{"compound": "amorphous Hf0.5Zr0.5O2 on an amorphous SiO2 substrate", "system": "Zr atom (bonded to 5 O at 2.01 to 2.33 Å and 1 Hf at 3.63 Å; 1.9 Å from the defect's centre; 3.7 Å into the amorphous Hf0.5Zr0.5O2 from the interface) at an O vacancy (charge 0; 2.7 Å into the amorphous Hf0.5Zr0.5O2 from the interface) in a stack", "method": "PBEsol ΔSCF on HSE06 geometries", "remark": "atoms' shifts narrowly missed their lab check; one small model of the interface", "Zr 3d BE shift (reference: mean peak position inside the amorphous Hf0.5Zr0.5O2, defect absent) [eV]": -0.80, "Zr 3d core-level shift in the initial-state approximation, relative to the average for atoms inside the amorphous Hf0.5Zr0.5O2 in the absence of the defect [eV]": -0.18, "final-state contribution to the Zr 3d core-level shift relative to the mean line inside defect-free amorphous Hf0.5Zr0.5O2 [eV]": -0.62}
{"compound": "amorphous ZrO2 on an amorphous Al2O3 substrate", "system": "Zr atom (bonded to 6 O at 1.96 to 2.24 Å; 2.5 Å from the defect's centre; 0.7 Å into the amorphous ZrO2 from the interface) at an O vacancy (charge +2; 0.9 Å into the amorphous Al2O3 from the interface) in a stack", "method": "HSE06 ΔSCF", "remark": "atoms' shifts narrowly missed their lab check; one small model of the interface; includes a wider rearrangement of the stack; atoms move off their sites", "Zr 3d core-level shift relative to the same atom in the defect-free structure [eV]": -0.09}
{"compound": "m-zirconia", "system": "beryllium replacing zirconium (Be_Zr), charge 0, atom: Zr with 7 O at 2.04 to 2.29 Å and 1 Be at 2.79 Å, 2.8 Å from the defect", "method": "HSE06 ΔSCF on r2SCAN geometries", "remark": "such values missed their lab check, which had only other elements; metastable, as the same atoms form a lower defect", "Zr 3d XPS chemical shift relative to the defect-free host [eV]": -0.04}